compound; space group; system; experiment; functional; remark; result
alpha-B; R-3m, No. 166; under +1.2% shear between [1-100] and [0001]; unstrained B (phase not stated): band gap = 1.5 eV (0 K); GW (G0W0 from PBE); -; calculated Eg 1.90 eV
ZrTi5; P-6m2; at 20 GPa; -; WC; -; near-Fermi-level density of states (DOS, window half-width ≈ 0.2 eV) 0.910 states/eV per atom
monoclinic GaIn2As3; Cc, No. 9; -; -; AM05; doubtful: it includes the strain energy of another functional's geometry; E_form -0.23 eV atom⁻¹
trigonal AlGaNP; P3m1, No. 156; -; -; r²SCAN; -; atomic volume 15.3 Å³ per atom